Simulation summary

With PBEsol, we obtain for RuNi2Pt2Pd (P4/mmm) (-2% biaxial strain in the (001) plane) an a of 2.637 angstrom, a unit-cell edge length c of 11.19 angstrom, a calculated density of 15.26 g/cm3, a mean distance to the closest neighbouring atom of 2.612 angstrom, a min. Ru–1NN distance of 2.637 angstrom and a longest Ru bond length in the first coordination shell of 2.695 angstrom. Calculations on IBr3 (P-1) (at 3 GPa) with HSE06+D3 (remark: doubtful) yield an average electron effective mass of 0.28 m0.